DFT results

We ran HSE06 hybrid DFT on the (001) surface of MnNi5Zn6 (space group Immm) (5.6 Å film) and found that its magnetic moment per atom is 0.35 μB per atom.
We ran DFT-LDA on the (010) surface of CaCuLaTe3 (space group P21/m) (film thickness 8.6 Å) and found that its electron affinity χ is 3.60 eV.
We ran r2SCAN meta-GGA on a (11-20) film of MgLa2HfO6 (about 11 Å thick, with Se for the outermost O) and found that its computed energy band gap is 3.11 eV.
We ran DFT (PBEsol) on the (11-20) surface of CaZnGe (space group P63/mmc) (4.2 Å film) and found that its surface energy is 1.07 J/m2.
When CGeSi3 (space group Imm2) is calculated with LAK, the mean density of states in a window of roughly ±0.4 eV centred on EF is 0.045 states/eV per atom.
When Ba3Pt4SrTe4 (space group C2/m) is calculated with r2SCAN meta-GGA, the ΔHf is -1.28 eV/atom.
We ran HSEsol on the (100) surface of ClCuI (space group P-1) (film thickness 12.0 Å) (remark: doubtful: it includes the strain energy of another functional's geometry) and found that its surface energy is 0.35 J/m2.
When a neutral In-on-P antisite (site 4 of 4) in InAl5P4Sb2 (space group P3m1) (48-atom cell, from the pure elements) is calculated with DFT (PBEsol), the ΔEf is 2.90 eV.
When Fe3Ga4In4Ru (space group Imm2) is calculated with DFT (PBEsol), the average volume per atom is 16.1 Å^3/atom.
We ran SevenNet-l3i5 (machine-learned potential) on the (010) surface of BiHfZr (space group Pnma) (film thickness 7.8 Å) and found that its surface energy is 1.09 J/m2.
When a (010) film of PtNi2 (about 11 Å thick, with Fe for the outermost Ni) is calculated with r2SCAN meta-GGA, the magnetic moment per atom is 1.07 μB per atom.
We ran DFT (PBEsol) on CGa2Nb3 (space group P4132) (remark: without LO-TO splitting) and found that its highest phonon wavenumber at q = 0 (without LO–TO splitting) is 707 cm⁻¹.
We ran MACE-MPA-0 (machine-learned potential) on a neutral Sn vacancy (V_Sn) (site 3 of 3) in GeO5Sn3 (space group P21) (36-atom host supercell, chemical potentials taken from the elemental phases) and found that its ΔEf is 1.77 eV.
When a Hf dopant on an Y site (Hf_Y) (next to 6 S) in S2SeY3 (space group P-3m1) (1-in-12 replacement) is calculated with OFR2, the mean density of states in a window of roughly ±0.4 eV centred on EF is 0.500 states/eV per atom.
We ran r2SCAN meta-GGA on ordered Sn0.75Ge0.25C (space group Cm) and found that its mass density is 4.689 g/cm³, its average nearest-neighbor distance is 1.738 Å, its a-axis length is 9.040 Å, its unit-cell parameter b is 7.055 Å, its cell length c is 5.765 Å and its lattice parameter β (conventional cell) is 113.3 deg.
When a film, in (110) orientation, of In2Pd3Sb (about 12 Å thick, orientation given in the ordered crystal's axes, with thallium in place of the outermost indium) is calculated with optB88-vdW, the mean density of states in a window of roughly ±0.2 eV centred on EF is 0.460 states/eV per atom.
We ran DFT (PBEsol) on La2YIn3S6 (space group C2/m) and found that its average volume per atom is 26.6 Å^3/atom.
We ran optB86b-vdW on a neutral B interstitial in WPdNi2Ge2 (space group P4mm) (24-atom cell) and found that its mean density of states in a window of roughly ±0.4 eV centred on EF is 0.645 states/eV per atom.
When a Na dopant on a Zn site (Na_Zn) in 2H-SZn (1-in-18 replacement) is calculated with r2SCAN meta-GGA, the substitution energy is 1.36 eV.
We ran SCAN+rVV10 on the (110) surface of ordered GeS0.5Te0.5 (space group P21/m) (film thickness 16.4 Å) (remark: doubtful: it includes the strain energy of another functional's geometry) and found that its surface energy is 0.40 J/m2.
We ran DFT (PBEsol) on CMgTi3 (space group Pm-3m) and found that its mean density of states in a window of roughly ±0.4 eV centred on EF is 0.647 states/eV per atom.
We ran r2SCAN meta-GGA on a neutral Ge vacancy in SrCuGe (space group P63/mmc) (24-atom cell) and found that its mean density of states in a window of roughly ±0.4 eV centred on EF is 0.512 states/eV per atom.
We ran HSE06 hybrid DFT on a Br dopant on a Te site (Br_Te) (site 6 of 7) in GeSb3ScTe7 (space group P3m1) (1-in-28 replacement) and found that its computed widest DOS gap near the Fermi level EF is 0.422 eV and its computed occupied-unoccupied gap is 0.000 eV.
We ran SCAN+rVV10 on a Sr dopant on a La site (Sr_La) in Ge2LaNbO8 (space group I-4) (1-in-4 replacement) (remark: doubtful: the moment doesn't fit the electron count, so bands are partly filled on this k-mesh) and found that its computed widest DOS gap near the Fermi level EF is 3.009 eV and its computed occupied-unoccupied gap is 0.000 eV.